Compound	Case	Method	Remark	Result
zincblende AlSb	N_Sb center, charge q = 0, n_def = 1×10²⁰ cm⁻³	PBEsol (partly with r²SCAN force constants) + T-matrix and Boltzmann transport	the same calculation in r2SCAN missed its lab check	phonon thermal conductivity kph at 300 K for a Casimir length of 20 nm 3.15 W/m-K; phonon thermal conductivity kph at 300 K for a Casimir length of 100 nm 6.06 W/m-K; phonon thermal conductivity kph at 300 K for a Casimir length of 1000 nm 12.3 W/m-K
P42/nmc tetragonal HfO2 containing 25% tin on the metal sites	stress-free, Hf24Sn8O64 SQS supercell, one configuration	r²SCAN+rVV10	not checked against measurements; the tetragonal cell is distorted, and is tetragonal only on average	orientationally averaged ε∞ 4.61
adsorbed CCCC on Al-terminated Al3Ti(110)	-	optB88-vdW//rev-vdW-DF2	the same calculation in rev-vdW-DF2 missed its lab check	formation energy w.r.t. CH4(g) + H2(g) 6.70 eV
interstitial C in a stack of monoclinic HfO2(001) between Ti3AlC(001) electrodes	in the electrode's outer plane at interface 1, 7.5×10¹³ per cm²	DFT (r2SCAN)	one site in one model; only its sign was checked against measurements	ΔΦB,n (> 0 when the effective work function increases) 0.04 eV